the gas-phase dissociative electron attachment e⁻ + HNEtMe → CH2NHMe⁻ + CH3 (parent molecule: ethylmethylamine) was studied in CCSD(T)//ωB97X-D3(BJ) (remark: not checked against measurements), where its 0 K thermochemical threshold energy equals 3.88 eV.

Within PBE0-D3(BJ)//ωB97X-D3(BJ), ion-pair production in the gas phase (e + AlH<sub>2</sub>(NH<sub>2</sub>) → AlH(NH<sub>2</sub>)⁺ + H⁻ + e) (remark: not checked against measurements) is found to have a 0 K thermochemical threshold energy of 9.81 eV.